Calculated properties

crystal  space group  case  method  remark  result
vacancy of Se beside a vacancy of Se in free-standing monolayer PdSe2 (pentagonal)  -  -  rev-vdW-DF2  such values missed their lab check  E(+/0) - E_VBM -0.02 eV; E_CBM - E(+/0) 1.41 eV; ε(+1/0) − E_vac -5.62 eV; E(0/-) - E_VBM 1.19 eV; E_CBM - E(0/-) 0.20 eV; ε(0/-1) − E_vac -4.40 eV
(101)-oriented α-cristobalite SiO2 with a single-silanol surface concentration of 4.9 × 10¹⁴ cm⁻²  -  C atom (in C2H5Zn; bonded to 3 H and C) of the adsorbed product of the step O-SiMe3* + ZnEt2 → O-ZnEt* + SiMe3Et (earlier: SiMe3(NMe2) binds at O-H and loses NMe2 as HNMe2), adsorption density 0.61 nm⁻²  r²SCAN ΔSCF on r²SCAN+rVV10 geometries  not checked against measurements; the product may have lower forms  core-level C 1s binding-energy shift (relative to C bonded to 3 H and C in gaseous ZnEt2) -0.23 eV; initial-state part of the C 1s shift (relative to C bonded to 3 H and C in gaseous ZnEt2) 0.48 eV; final-state (screening) part of the C 1s shift (relative to C bonded to 3 H and C in gaseous ZnEt2) -0.71 eV
alpha-quartz GeO2  P3121  interstitial Zn, with the pure elements as reservoirs  r²SCAN with HSE06 band edges  a lower state may be missing; not checked against measurements  defect formation energy E^f for a mid-gap Fermi level -0.97 eV; ground-state defect charge for E_F − E_V = E_g/2 2 e
amorphous HfO2 with 6.7 OH per nm²  -  MoCl5 adsorbed on a full inhibitor layer of (dimethylamino)trimethylsilane (bound by SiMe3(NMe2) + H* → SiC3H9* + C2H7N; 2.5 per nm²), less one molecule per cell,, 1.19 nm² cell, gas at 10 Pa  transition-state theory on r²SCAN+rVV10  not checked against measurements; one patch of a glass that a learned potential made; with estimated vibrations  log10 θ_eq of the intact molecule at 400 °C, neglecting reactions 0.0
a-SrTiO3  -  reaction Sr-O + H2O → Sr-OH + H-O of one molecule with one Sr-O bond, attack at Sr in 7-fold O coordination, breaking a typical 2.65 Å bond to O, which has 1 Ti and 3 Sr nearest neighbors and bond angles of 101°, 116° and 125° with that bond  rev-vdW-DF2 on r²SCAN+rVV10 geometries  barely checked against measurements; a learned potential made the glass; other bonds change too; probably about 0.2 eV too low, to judge by coupled cluster on molecules; the search is unsure in glasses with a metal; next to no barrier is left with zero-point energy; a higher saddle may lie on the way  activation energy relative to the molecule's lowest-energy state next to the bond 0.02 eV
unsupported (101) thin film of I41/amd anatase TiO2 with a thickness of 4 metal-atom layers  -  cell: 2×1, cell area: 39 Å², HCl uptake: 2 per face per cell  one-shot HSE06 on r²SCAN+rVV10 orbitals and geometries  not checked against measurements  surface energy (mean of both faces, relative to the crystal and free HCl at 0 K) -0.25 J m⁻²; ΔE per adsorbed HCl with respect to the clean film (negative when adsorption is favored) -0.993 eV
Zr(NEtMe)4 adsorbed on TiN(111), with a full layer of O in the places of the next N, and H on one O in three  -  molecularly adsorbed at 0.62 per nm²  r²SCAN+rVV10  not checked against measurements; an idealized termination; at best metastable, as a reacted form is lower in r2SCAN+rVV10  E_ads (negative for stable adsorption) -1.15 eV
gaseous MoCpCl(CO)⁺  -  doublet, cation of: carbonylchloro(cyclopentadienyl)molybdenum  PBE0-D3(BJ)//ωB97X-D3(BJ)  a ground state's spin is unsure  quartet–doublet electronic energy gap (E_Q − E_D) 0.19 eV
clean ruthenium (0001) surface  -  reaction Ru(chd)(CO)3 → Ru(chd)(CO)2* + CO* (Ru(chd)(CO)3 = tricarbonyl(1,3-cyclohexadiene)ruthenium) at a full inhibitor layer of bis(dimethylamino)dimethylsilane (bound by SiMe2(NMe2)2 → SiC6H17N2* + ½ H2; 1.9 per nm²), less one molecule per cell,, 1.57 nm² surface unit cell  rev-vdW-DF2//r²SCAN+rVV10  not checked against measurements; an unconfirmed saddle  E_TS − E(separated reactants) -3.19 eV; activation energy from the adsorbed state 0.02 eV; inhibitor-induced shift in transition-state energy (inhibited minus uninhibited surface, each at its best site) 0.24 eV
Pca21 La:ZrO2 (6.25% La on the cation sublattice, 1.56% compensating V_O on the O sublattice, dopants filling adjacent (001) cation planes in sequence)  -  unstressed Zr30La2O63 supercell, single-domain, long axis labelled 1, positive 3 along the polarization relative to the fluorite parent phase  LDA  not checked against measurements  C44 78 GPa; C55 83 GPa; C66 113 GPa
Sc-doped wurtzite AlN with Sc on 33.3% of cation sites  -  (0001) film with ε_xx = ε_yy = -2% in the film plane, one Al32Sc16N48 SQS supercell, all dipoles reversed together via the layered hexagonal structure  LDA  the same calculation in r2SCAN+rVV10 missed its lab check; real films switch at far lower fields  intrinsic switching field from the maximum slope of the energy path, forward 28.6 MV/cm; homogeneous-switching coercive field from the path's steepest slope, backward 28.6 MV/cm
a-InGaZnO4 (cooling rate 270 K/ps)  -  Zn atom (bonded to 5 O; 3.52 Å from the defect) at an O vacancy (charge 0; the missing O was bonded to 2 In and 2 Zn; nearest metals In at 1.4 Å, Zn at 2.0 Å, Zn at 2.0 Å, Zn at 3.3 Å and Ga at 3.3 Å)  r2SCAN  not checked against measurements; a learned potential made the glass; the structure isn't a minimum in HSE06; includes a lasting rearrangement of the glass; with the core hole its sign may differ  initial-state contribution to the Zn 1s binding energy shift from the average over Zn atoms in the defect-free film -0.15 eV; defect-induced initial-state shift in the Zn 1s binding energy of the same atom -0.18 eV